Computed values

Ga$_3$Ir on a-HfSiO$_4$ / r²SCAN (remark: a learned potential made the glass; this method failed a lab check: effective work function on HfO₂) / effective metal work function 4.264 eV